antipolar orthorhombic (Pbca) ZrO2 with Ba on 3.12% of the cation sites and compensating vacancies on 1.56% of the O sites (clamped to the polar phase's (001) plane at +2% biaxial strain, in its own lowest orientation, one quasi-random Zr31BaO63 cell) was studied in r2SCAN+rVV10, where its mean atomic charge of Ba from Bader analysis equals 1.55 e, its mean atomic charge of Zr from Bader analysis equals 2.68 e and its mean atomic charge of O from Bader analysis equals -1.34 e. Ba-doped tetragonal (P42/nmc) Hf₀.₅Zr₀.₅O₂ with Ba on 3.12% of cation sites and compensating vacancies on 1.56% of O sites (clamped to the polar phase's (001) plane at +1% biaxial strain, in its own lowest orientation, one quasi-random Zr16Hf15BaO63 cell) was studied in r2SCAN+rVV10 (remark: the tetragonal cell is distorted, and is tetragonal only on average), where its mean atomic charge of Ba from Bader analysis equals 1.56 e, its mean atomic charge of Hf from Bader analysis equals 2.72 e, its mean atomic charge of Zr from Bader analysis equals 2.69 e and its mean atomic charge of O from Bader analysis equals -1.36 e. Within r2SCAN+rVV10, polar orthorhombic HfO₂ (space group 29) with cation-site Ba at 3.12% and compensating O vacancies on 1.56% of the O sublattice (clamped to the polar phase's (111) plane at -3% biaxial strain, in its own lowest orientation, one quasi-random Hf31BaO63 cell) is found to have a mean atomic charge of Ba from Bader analysis of 1.51 e, a mean atomic charge of Hf from Bader analysis of 2.71 e and a mean atomic charge of O from Bader analysis of -1.36 e. Ba-doped tetragonal (P42/nmc) ZrO₂ with Ba on 6.25% of cation sites and compensating vacancies on 3.12% of O sites (stress-free, one quasi-random Zr30Ba2O62 cell) was studied in r2SCAN+rVV10 (remark: the tetragonal cell is distorted, and is tetragonal only on average), where its mean atomic charge of Ba from Bader analysis equals 1.55 e, its mean atomic charge of Zr from Bader analysis equals 2.69 e and its mean atomic charge of O from Bader analysis equals -1.35 e.